* Hg3(AsO4)Br [P213]: r²SCAN field gradient Vzz (Hg) -26.6 ×10²¹ V/m², field gradient's asymmetry (Hg) 0.45, quadrupole coupling size (Hg) 249 MHz, highest NQR line (Hg) 128 MHz
* copper gold selenide CuAuSe2 [C2/m]: r2SCAN+rVV10 field gradient Vzz (Au) -41.3 ×10²¹ V/m², field gradient's asymmetry (Au) 0.03
* Hf2MnPt intermetallic [P4/mmm]: r²SCAN field gradient Vzz (Hf) 5.02 ×10²¹ V/m², quadrupole coupling size (Hf) 409 MHz, highest NQR line (Hf) 87.6 MHz
* LaIrPt intermetallic [P-6m2]: r²SCAN field gradient Vzz (Ir) 8.85 ×10²¹ V/m², field gradient's asymmetry (Ir) 0.00